Sc3Co2In4 (space group P-6) / r2SCAN meta-GGA / crystallographic density Dx: 6.86 g cm⁻³ / signed distance to the hull of all other phases (positive above): 14 meV per atom / cohesion energy: 3.86 eV/atom / electronic DOS g(EF): 0.42 per eV per atom
SrMg8Zn4 (space group I4/mmm) / r2SCAN meta-GGA / average energy of a set of vacancies: 1.04 eV
V3AsO (space group Cmcm) / r2SCAN meta-GGA / incompressibility: 120 GPa
potassium manganate (space group Pnma) / r2SCAN meta-GGA / crystallographic density Dx: 2.86 g cm⁻³ / signed distance to the hull of all other phases (positive above): -30 meV per atom / cohesion energy: 4.15 eV/atom [observed: density 2.8 g/cm³ (296 K)]
BaPb(BO3)2 (space group R-3) / r2SCAN meta-GGA / G: 35 GPa / Young's modulus: 94 GPa
MoSi2-type FeAl2 (space group I4/mmm), elements: metals / r2SCAN meta-GGA / lowest antisite pair formation energy: 1.99 eV
LiCoMnO4 (space group Imma) / r2SCAN meta-GGA / V/N: 9.2 Å3/atom
PrAsTe (space group Pnma) / r2SCAN meta-GGA (remark: 4f levels left out) / calculated energy gap: 0.25 eV
Rb2Pd3S4 (space group Fddd), neutral vacancy on the sulfur sublattice (V_S) / r2SCAN meta-GGA / total magnetic moment change ΔM upon vacancy formation: 0.00 Bohr magnetons
BaAu (space group Pnma) / r2SCAN meta-GGA / crystallographic density Dx: 8.29 g cm⁻³ / signed distance to the hull of all other phases (positive above): -32 meV per atom / cohesion energy: 3.52 eV/atom / electronic DOS g(EF): 0.64 per eV per atom
Y3ScO6 (space group Ia-3), neutral vacancy on the scandium sublattice (V_Sc), scandium-rich environment / r2SCAN meta-GGA / formation energy: 14.10 eV
CdAsP (space group P4_12_12) / r2SCAN+rVV10 / crystallographic density Dx: 4.85 g cm⁻³ / signed distance to the hull of all other phases (positive above): 32 meV per atom / cohesion energy: 2.77 eV/atom
YCr(BO3)2 (space group R-3) / r2SCAN+U+rVV10 / crystallographic density Dx: 4.25 g cm⁻³ / signed distance to the hull of all other phases (positive above): 18 meV per atom
ScTeSe4(100) (space group C2/m) / rev-vdW-DF2 / vacuum work function: 6.09 eV
Cd4Zn11CrSe16 (space group I222) / r2SCAN meta-GGA (remark: the magnetic order is undecided) / largest local moment: 3.45 Bohr magnetons / magnetisation μ0M: 0.06 T / min(E_non-FM) − EFM: -1 meV per magnetic atom
Na2HgSiTe4 (space group I-42m) / r2SCAN+rVV10 / formation energy from the elements: -0.52 eV/atom